Calculated properties

monoclinic AlAuS2 (space group P2/c), (010) surface, t_film = 3.5 Å by HSE03 (remark: doubtful: it includes the strain energy of another functional's geometry) -> surface energy γ 0.1 J m-2
Zr6N2O (space group Pnnm), (001) surface, 14.6 Å film by DFT (r2SCAN) -> surface energy γ 2.2 J m-2